Computed values

formula & system & functional & remark & result \\
\hline
B-doped Si$_3$Ge (P-4m2, 1.04% of Si sites substituted, 3.8×10²⁰ cm⁻³) & ordered alloy, periodic array of neutral dopants, site beside 4 Si, at the undoped r2SCAN lattice, site symmetry -42m, no spin-orbit coupling & DFT-r2SCAN & not checked against measurements; another form is close in energy, and other methods may prefer it & impurity scattering potential for holes (rms matrix element times cell volume) at q = 0.49 Å⁻¹ and 0.25 eV from the valence band edge 13 eV Å³ \\
SiGe:V (F-43m, N_V = 3.7×10²⁰ cm⁻³, 1.56% of Ge sites) & ordered alloy, periodic array of neutral dopants, at the undoped r2SCAN lattice, no spin-orbit coupling & DFT-r2SCAN & not checked against measurements & impurity scattering potential for holes (rms matrix element times cell volume) at q = 0.49 Å⁻¹ and 0.26 eV from the valence band edge 45 eV Å³ \\
P-4m2 InAlP$_2$ doped with 1.4×10²¹ cm⁻³ Mg (12.5% of the Al sites) & ordered alloy, periodic array of neutral dopants, at the undoped r2SCAN lattice, no spin-orbit coupling & TASK on r2SCAN geometries & not checked against measurements & impurity scattering potential for holes (rms matrix element times cell volume) at q = 0.78 Å⁻¹ and 0.21 eV from the valence band edge 40 eV Å³ \\
Be-doped Si$_3$Ge (P-4m2, 6.25% of Ge sites substituted, 7.5×10²⁰ cm⁻³) & ordered alloy, periodic array of neutral dopants, at the undoped r2SCAN lattice, no spin-orbit coupling & HSE06 on r2SCAN geometries & not checked against measurements & impurity scattering potential for holes (rms matrix element times cell volume) at q = 0.57 Å⁻¹ and 0.32 eV from the valence band edge 120 eV Å³ \\